Computed values

RPBE on rescaled r2SCAN geometries predicts that the O–vacancy complex in Re (P63/mmc) (equilibrated vacancies, P_O2 = 1 bar, provided no compound phase forms) (remark: not checked against measurements) has a log10 of the solubility in O atoms per host atom (100 °C) of -25.1, a log10 of the solubility in O atoms per host atom (400 °C) of -15.9 and a log10 of the solubility in O atoms per host atom (800 °C) of -11.6.
PBEsol on rescaled r2SCAN geometries predicts that O in an interstitial position (O_i) in N1 W1 (Pm-3m) (O kicks out one N and occupies its site, O2 partial pressure of 1 bar, neglecting compound formation) (remark: not checked against measurements; the lowest interstitial has a host atom off its site, which may take a high barrier to reach; in the undisturbed crystal it would dissolve less, bind to vacancies much more strongly and perhaps move faster; beyond the dilute limit, so only a formal value) has a log10 of the solubility in O atoms per host atom (100 °C) of 21.3, a log10 of the solubility in O atoms per host atom (400 °C) of 9.8 and a log10 of the solubility in O atoms per host atom (800 °C) of 4.6.
PBEsol on rescaled r2SCAN geometries gives O in an interstitial position (O_i) in C1 Mo2 (Pbcn) (p(O2) = 1 bar, compound formation neglected) (remark: not checked against measurements; the lowest interstitial has a host atom off its site, which may take a high barrier to reach; in the undisturbed crystal it would dissolve less, bind to vacancies more strongly and perhaps move faster; beyond the dilute limit, so only a formal value) a log10 of the solubility in O atoms per host atom (100 °C) of -0.5.
r²SCAN predicts that O in an interstitial position (O_i) in Ru1 Ti1 (Pm-3m) (P_H2O = P_H2 = 1 bar, solid solution only, compounds not considered) (remark: not checked against measurements) has a log10 of the solubility in O atoms per host atom (100 °C) of -11.8, a log10 of the solubility in O atoms per host atom (400 °C) of -7.3 and a log10 of the solubility in O atoms per host atom (800 °C) of -5.1.